[LAK with a full core hole on r2SCAN geometries] amorphous In-Ga-Zn oxide (In:Ga:Zn = 1:3:2), O atom (neighbours Ga at 1.85 Å (which has 4 O), Ga at 1.87 Å (4 O), In at 2.13 Å (5 O)), defect-free, quenched sample 7, 1 eV broadening, energy scale calibrated to ZnO's measured peak (remark: such values missed their lab check; a learned potential made the glass): O K-edge NEXAFS peak position (5th of 5) = 542.7 eV
[r2SCAN with a full core hole] amorphous oxide of In and Ga in the atomic ratio 3:1, O atom (neighbours In at 2.06 Å (which has 5 O), In at 2.14 Å (5 O), In at 2.14 Å (5 O)), quenched sample no. 8, free of defects, convolved with a 1 eV broadening function, energies calibrated on the observed peak of ZnO (remark: such values missed their lab check; a learned potential made the glass): O K-edge NEXAFS peak position (5th of 5) = 546.6 eV
[r2SCAN with a full core hole] amorphous In-Ga-Zn-O (In:Ga:Zn = 4:2:3), O atom (neighbours In at 2.06 Å (which has 5 O), In at 2.15 Å (6 O), In at 2.25 Å (5 O)), quenched sample no. 6, free of defects, convolved with a 1 eV broadening function, energies calibrated on the observed peak of ZnO (remark: such values missed their lab check; a learned potential made the glass): O K-edge NEXAFS peak position (5th of 5) = 547.3 eV
[LAK with a full core hole on r2SCAN geometries] amorphous phase of InGaZnO4 (3 K/ps quench), O atom (neighbours Zn at 1.99 Å (which has 4 O), In at 2.04 Å (4 O), In at 2.10 Å (5 O); 2.31 Å from the defect) at an O vacancy (charge +2; the missing O was bonded to 2 In, 1 Ga and 1 Zn; nearest metals In at 2.3 Å, Zn at 2.4 Å, In at 2.4 Å, Ga at 2.7 Å and Zn at 3.2 Å), convolved with a 1 eV broadening function, energies calibrated on the observed peak of ZnO (remark: such values missed their lab check; a learned potential made the glass): O K-edge NEXAFS peak position (5th of 5) = 543.3 eV
[LAK with a full core hole on r2SCAN geometries] amorphous oxide of Ga and Zn in the atomic ratio 1:5, O atom (neighbours Zn at 1.85 Å (which has 3 O), Zn at 1.94 Å (4 O), Zn at 1.95 Å (4 O)), quenched sample no. 1, free of defects, convolved with a 1 eV broadening function, energies calibrated on the observed peak of ZnO (remark: such values missed their lab check; a learned potential made the glass): O K-edge NEXAFS peak position (5th of 5) = 547.0 eV